bilayer of H-MoSTe (Te-Mo-S from the bottom) on WSe2 midway between AbA BaB and AbA CbC stacking, atomic planes listed from the bottom, A/B/C for anions, layers strained to share one in-plane unit cell; rev-vdW-DF2 in Quantum ESPRESSO on VASP's geometries (remark: not checked against measurements; sensitive to the choice of valence shells); energy relative to AbA BaB stacking 27.98 meV per unit cell